Computed values

formula; symmetry; case; method; result
ScSbS3; P21/m, no. 11; -; optB86b-vdW; V/N 23.1 A^3/atom
MgSiAsP(110) surface; I212121, no. 24; -; r2SCAN+rVV10; "semilocal electron affinity χ = E_vac − EC 4.00 eV; semilocal IP 5.48 eV"
Sc3HfTa2N6; Cmcm; -; r2SCAN meta-GGA; V/N 10.9 A^3/atom
Cu6ZnAl3; P21/m; (101) surface; r2SCAN meta-GGA; electron work function 4.70 eV
Ba3Sr4O7; R-3m, no. 166; -; r2SCAN+rVV10; V/N 18.6 A^3/atom
YCoAl2; Cmcm, no. 63; -; r2SCAN meta-GGA; "shear modulus 52 GPa; Young's modulus of elasticity 131 GPa"
AlS; P63/mmc, no. 194; -; r2SCAN meta-GGA; "shear modulus 16 GPa; Young's modulus of elasticity 40 GPa"
Ba4TiRu3O12; R-3m; -; HSE06 hybrid DFT; calculated direct band gap 1.45 eV
CsV2Br6; P-31m, no. 162; -; HSE06 hybrid DFT; calculated direct band gap 1.18 eV
Sc15In16ZrS48; P1, no. 1; -; HSE06+D3; "density 3.85 g/cm^3; energy above the convex hull of competing phases 61 meV/atom"
Sr2InRuO6; P21/c, no. 14; -; r2SCAN meta-GGA; V/N 13.0 A^3/atom
Sc3SbS; C2/c; -; r2SCAN meta-GGA; ΔE for the lowest-energy site swap of two unlike atoms 1.90 eV